At the r2SCAN+rVV10 level, C32H30Cl4N4O4 (space group P-1) shows an energy separation between the two highest valence bands of 0.25 eV.
According to r²SCAN, tetragonal Ge1 N1 Rh1 Sr1 (space group P4/nmm, No. 129) has an absolute value of the nuclear quadrupole coupling constant of nitrogen of 1.28 MHz and a highest ν_NQR(N) of 0.960 MHz.
At the r²SCAN level, orthorhombic Cu2 La1 Ni1 (space group Cmcm, No. 63) shows a volume per atom of 17.3 Å³ per atom.
At the r²SCAN level, rhombohedral Ag1 Cr1 Se2 (space group R3m, No. 160) shows an avg. Bader vol. (Ag) of 19.9 Å3, an avg. Bader vol. (Cr) of 10.7 Å3 and an avg. Bader vol. (Se) of 24.7 Å3.
At the r²SCAN level, monoclinic Bi1 Mg1 O6 Sr2 (space group P21/c, No. 14) shows a resistivity–mean free path product along the worst axis of 77.5 ×10⁻¹⁶ Ω m² and a transport spin polarization of -100 %.
According to r²SCAN, orthorhombic ordered Ba0.5Ca0.5PtSn2 (space group Amm2, No. 38) has an unscreened plasma frequency of 4.15 eV, a root-mean-square Fermi velocity of 7.01 ×10⁵ m/s, an interconnect figure of merit ρλ of 21.0 ×10⁻¹⁶ Ω m², a lowest plasma frequency ω_p of 3.82 eV, a plasma frequency along the direction where it is highest of 4.35 eV and a resistivity–mean free path product along the best axis of 17.7 ×10⁻¹⁶ Ω m².
According to r2SCAN+rVV10, SrSiAs2 (space group C2/c) has a nearest-neighbour Si–As distance of 2.33 Å and a nearest-neighbour Sr–As distance of 3.07 Å.
At the r²SCAN level, tetragonal Al3 Sc12 Y1 (space group P4/mmm, No. 123) shows a number of electrons in occupied 4d states per Y atom of 2.4, a normalized first moment of the occupied Y 4d projected density of states about E_F of -1.01 eV, a number of electrons in occupied 3d states per Sc atom of 1.8, a normalized first moment of the occupied Sc 3d projected density of states about E_F of -1.01 eV, a number of electrons in occupied 3p states per Al atom of 2.8 and a normalized first moment of the occupied Al 3p projected density of states about E_F of -1.86 eV.
At the r2SCAN+rVV10 level, rhombohedral Pa1 Te8 Tl4 Y3 (space group R-3m, No. 166) shows a nearest-neighbour Y–Te distance of 3.09 Å, a nearest-neighbour Pa–Te distance of 3.14 Å and a nearest-neighbour Tl–Te distance of 3.40 Å.
At the r²SCAN level, cubic Yb1 Zn13 (space group Fm-3c, No. 226) shows an interband ε_2 at 0.5 eV of 72, an interband ε_2 at 0.75 eV of 39, an interband ε_2 at 1 eV of 52, an interband ε_2 at 1.25 eV of 63, an interband ε_2 at 1.5 eV of 54 and an interband ε_2 at 2 eV of 45.
According to r2SCAN+rVV10, hexagonal I7 Se1 Ta3 (space group P63mc, No. 186) has an average partial charge on tantalum by Bader partitioning of 1.34 e, an average partial charge on selenium by Bader partitioning of -0.79 e and an average partial charge on iodine by Bader partitioning of -0.46 e.
At the r²SCAN level, hexagonal Al2 Au3 Sc1 (space group P63/mmc, No. 194) shows a nearest-neighbour Au–Al distance of 2.64 Å and a nearest-neighbour Sc–Au distance of 2.90 Å.